First-principles data

With hybrid DFT (HSE06), we obtain for a neutral O vacancy in LiGaO2 (Pna21) (O-rich) a ΔE_f of 4.46 eV.
With DFT (r2SCAN), we obtain for a neutral vacant strontium site in Sr3Au2 (No. 148) (under strontium-rich conditions) a ΔE_f of 0.72 eV.